single Mg atom adsorbed at the B step edge (triangular microfacet) of Rh(111)
functional: DFT-PBEsol
first-neighbor distance to Rh at the foot of the step: 2.65 Å
AIM atomic charge at the step's foot: 1.36 e
size of the Hirshfeld local spin moment at the step foot: 0.00 Bohr magnetons